rutile TiO<sub>2</sub>, C2/m phase, (111) film epitaxially constrained to the RhO<sub>2</sub> lattice, ideal rutile frame with a ≤ b by LDA (remark: the same calculation in r2SCAN+rVV10 missed its lab check; its symmetry isn't settled; r2SCAN+rVV10 missed a lab check of how strain shifts anatase's soft mode; undoped rutile TiO2 comes out much too soft) → frequency of the a-polarised soft phonon 84 cm⁻¹, ω<sub>soft</sub> (E ∥ b) 84 cm⁻¹, soft-mode frequency along the c axis 61 cm⁻¹, relative weight of the soft mode in the phonon part of the permittivity (E ∥ a) 0.32, ratio of the soft-mode dielectric strength to the ionic permittivity along b 0.32, proportion of the ionic dielectric response along c arising from the soft phonon 0.66
La-doped rutile TiO<sub>2</sub> with 2 La replacing Ti and 1 O vacancy per 8 formula units, lowest-energy configuration found, (101) film coherently strained to MoO<sub>2</sub>, space group P1, ideal rutile axes by PBEsol (remark: the same calculation in r2SCAN+rVV10 missed its lab check; the rutile cell is probably only metastable; the rutile cell is partly reconstructed; for one orientation of the dopants; r2SCAN+rVV10 missed a lab check of how strain shifts anatase's soft mode; undoped rutile TiO2 comes out much too soft) → frequency of the a-polarised soft phonon 154 cm⁻¹, ω<sub>soft</sub> (E ∥ b) 212 cm⁻¹, soft-mode frequency along the c axis 100 cm⁻¹, relative weight of the soft mode in the phonon part of the permittivity (E ∥ a) 0.16, ratio of the soft-mode dielectric strength to the ionic permittivity along b 0.10, proportion of the ionic dielectric response along c arising from the soft phonon 0.13